* TiRuIrIn (No. 216): r2SCAN+rVV10 volume per atom 15.4 Å3/atom
* Co4Si3Ge5 (No. 215): HSE06 calculated band gap E_g 0.00 eV
* MoPt3 (No. 166): PBEsol ΔE_f -0.18 eV/atom
* CaAsH (No. 11): HSE06 calculated minimum direct energy gap 1.264 eV
* Ba4TeO3 (No. 221): PBEsol orientationally averaged effective hole mass (harmonic average) 0.440 m_e, VRH shear modulus G 28.75 GPa, Hill-averaged Young's modulus 72.23 GPa, ω_max(Γ) of the simulation cell 222.6 cm-1, Poisson's ratio (Hill) 0.256, aggregate compressional wave velocity V_P 4.025 km s⁻¹
* CdNbPt2 (No. 123): PBEsol (remark: without LO-TO splitting) highest Γ-point phonon frequency 232 cm-1
* WMoO4 (No. 65): r2SCAN-L electronic DOS in a window of about ±0.2 eV centered on the Fermi energy 0.319 states/eV per atom
* antiperovskite Sc3AlN: r²SCAN electronic DOS in a window of about ±0.4 eV centered on the Fermi energy 0.436 states/eV per atom, ω_max(Γ) of the simulation cell 508.2 cm-1